DFT results

PBE0@PBE predicts that LaBiGa₂O₆ (P4/mmm) (at p = 10 GPa) has a computed VBM–CBM gap of 4.9 eV.